Simulation summary

Q: What does HSE06 hybrid DFT give for Mo2SSe3 (P3m1)?
A: The calculated band gap is 1.1 eV.

Q: What does DFT (PBE) give for SnSc2CdO6 (P-6m2, No. 187)?
A: The calculated band gap is 0.0 eV.

Task: estimate the r2SCAN meta-GGA result for ScMg (Pm-3m, No. 221) (same cell size and shape as MgEr).
Answer: calculated band gap 0.0 eV

Q: What does r2SCAN meta-GGA give for In2GaAlO6 (R3) (+3% uniaxial strain along [11-20], other dimensions held)?
A: The calculated band gap is 2.6 eV.

Q: What does SCAN give for NdS (Fm-3m) (+2.4% uniaxial strain along [001], other dimensions held)?
A: The calculated band gap is 0.0 eV.
Experiment gives unstrained NdS (NaCl type, Fm-3m) a band gap of 0 eV (a metal, no gap).

Task: estimate the r2SCAN meta-GGA result for Ge5Si3 (Cm) (+2% biaxial strain in the (001) plane).
Answer: calculated band gap 0.3 eV

Task: estimate the optB88-vdW result for Mg4Se3S (Pm-3m).
Answer: calculated band gap 2.1 eV

Q: What does r2SCAN meta-GGA give for potassium tetrafluoridobromate(III) (I4/mcm, No. 140)?
A: The calculated band gap is 3.7 eV.